Formula & Space group & Case & measured & Theory & Result \\
\hline
NbFeSn2O6 & P4/mmm, no. 123 & - & - & PBE & density of states within about 0.2 eV of the Fermi level 0.337 states/eV per atom; spin polarisation near the Fermi level -52.97 %; largest spin moment on one atom 2.714 μB \\
RuCoRh & I4mm & - & - & PBE & density of states within about 0.2 eV of the Fermi level 1.287 states/eV per atom; mean Fermi velocity 3.749 10⁵ m/s; spin polarisation near the Fermi level -2.27 %; largest spin moment on one atom 0.832 μB \\
Mn2SbPb & P-6m2 & -1% biaxial strain in the (0001) plane & - & PBEsol & density of states within about 0.2 eV of the Fermi level 0.525 states/eV per atom; mean Fermi velocity 4.980 10⁵ m/s; spin polarisation near the Fermi level -14.22 %; largest spin moment on one atom 3.468 μB \\
Hf3ZrSi4 & Pm, no. 6 & under an applied pressure of 2 GPa & - & LDA & density of states within about 0.2 eV of the Fermi level 0.231 states/eV per atom \\
TiNbCN & R3m & +1.12% shear strain between [1-100] and [0001] & - & PBE & density of states within about 0.2 eV of the Fermi level 0.355 states/eV per atom; energy relative to the unstrained cell 0.797 meV/atom; shear stress 2.164 GPa \\
Ta3SiC4 & P-43m, no. 215 & under uniaxial strain of +3% in the [001] direction & - & PBE & density of states within about 0.2 eV of the Fermi level 0.575 states/eV per atom; energy relative to the unstrained cell 5.649 meV/atom; uniaxial stress, positive in tension 4.905 GPa \\
A15 AuTa3 & Pm-3n, no. 223 & biaxially strained by +0.75% in the (001) plane & - & LDA & density of states within about 0.2 eV of the Fermi level 1.362 states/eV per atom; energy relative to the unstrained cell 3.070 meV/atom; mean in-plane stress, positive in tension 3.754 GPa \\
AlCo & P-6m2, no. 187 & - & - & r2SCAN & density of states within about 0.2 eV of the Fermi level 0.483 states/eV per atom; mean Fermi velocity 5.252 10⁵ m/s; spin polarisation near the Fermi level -43.17 %; largest spin moment on one atom 1.079 μB \\
CrTi2ZrC4 & C2/m, no. 12 & biaxially strained by +1% in the (001) plane & - & r2SCAN & density of states within about 0.2 eV of the Fermi level 0.277 states/eV per atom; spin polarisation near the Fermi level 48.64 %; largest spin moment on one atom 2.094 μB \\
Ti3NbSi2Ge2 & Pmm2, no. 25 & biaxially strained by +1.6% in the (001) plane & - & PBE & density of states within about 0.2 eV of the Fermi level 0.539 states/eV per atom \\
fcc Ag & - & - & shear modulus 30 GPa (bulk), Young's modulus 75.8 GPa (fcc, average), C11 124 GPa (single crystal, 300 K), C12 93.4 GPa (single crystal, 293 K) & PBEsol & density of states within about 0.2 eV of the Fermi level 0.263 states/eV per atom; mean Fermi velocity 14.18 10⁵ m/s; shear modulus (Hill average) 34.90 GPa; Young's modulus (Hill average) 95.41 GPa; elastic constant C11 144.3 GPa; elastic constant C12 107.2 GPa \\
Ti4CN3 & C2/m, no. 12 & biaxially strained by +2.25% in the (001) plane & - & PBEsol & density of states within about 0.2 eV of the Fermi level 0.368 states/eV per atom; energy relative to the unstrained cell 17.82 meV/atom; mean in-plane stress, positive in tension 13.06 GPa \\